r²SCAN+rVV10 predicts that Au1 La1 Th1 (space group No. 62) has a maximum local magnetic moment of 0.08 Bohr magnetons, a magnetisation μ_0M of 0.02 T, a magnitude of the spin polarisation P at the Fermi energy of 0.0 % and a FM stabilisation energy against the most favourable competing order of 2 meV per magnetic atom.
r²SCAN gives Eu1 Mg2 (space group No. 194) a ΔE_f of -0.12 eV/atom.
an optimally tuned hybrid with spin-orbit coupling gives H2 O2 Zn1 (space group No. 36) a calculated energy gap of 5.80 eV.
GGA-PBE gives Hf2 Pd1 (space group No. 139) a ρ of 13.08 g/cc, a signed distance to the hull of all other phases (positive above) of -66 meV per atom, a cohesive energy per atom of 6.02 eV/atom and a DOS at the Fermi level of 0.63 per eV per atom.
r²SCAN predicts that As2 Pt1 Rb2 (space group No. 63) has an ε_∞ (r2SCAN) of 7.40.
r²SCAN gives Ag3 S4 Sb1 (space group No. 31) a calculated energy gap of 0.52 eV.
r²SCAN gives KSbF6 (space group P42/mcm) a STH binding energy of 1.88 eV and a depth of the in-gap state of the self-trapped hole of 4.75 eV.
r²SCAN+U gives ordered Ba0.5Sr0.5FeO3 (space group No. 123) a ΔE_f of -2.20 eV/atom.